First-principles data

germanium vacancy close to the interface between SiO$_{2}$ and Si$_{0.75}$Ge$_{0.25}$(001) strained to the Si lattice constant, at a depth of 7.7 Å in the Si$_{0.75}$Ge$_{0.25}$ from interface 1, with 1 Ge + 3 Si as nearest neighbors | r²SCAN (remark: one site in one model; not converged with the cell's size; the same calculation in HSE06 missed its lab check) | E(0/-1) − E$_{V}$, with E$_{V}$ of Si$_{0.75}$Ge$_{0.25}$ 0.19 eV | E(-1/-2) − E$_{V}$, with E$_{V}$ of Si$_{0.75}$Ge$_{0.25}$ 0.45 eV